Calculated properties

A P substitutional on Si in ordered Si₀.₅Ge₀.₅ in P4₁22 (1 in 32) was studied in r²SCAN, where its theoretical largest gap near EF equals 0.602 eV and its theoretical highest occupied to lowest unoccupied eigenvalue gap equals 0.000 eV. Measurements on Si0.5Ge0.5 (alloy, amorphous) find an optical gap of 1.45 eV (film, hydrogenated a-Si,Ge:H, about 50 at.% Ge, glow discharge, Tauc plot).
Ta₂SrBa₃O₉ in P3̄m1 was studied in DSH, where its theoretical largest gap near EF equals 6.175 eV and its theoretical highest occupied to lowest unoccupied eigenvalue gap equals 6.175 eV.
A Si substitutional on Al in AlAuS₂ in Ibam (1 in 8) was studied in HSE06+D3(BJ), where its theoretical largest gap near EF equals 1.482 eV and its theoretical highest occupied to lowest unoccupied eigenvalue gap equals 0.000 eV.
A neutral S vacancy (site 5 of 8) in MgCd4Zn3S8 in Pm (32-atom cell) was studied in HSE, where its theoretical largest gap near EF equals 2.255 eV and its theoretical highest occupied to lowest unoccupied eigenvalue gap equals 2.255 eV.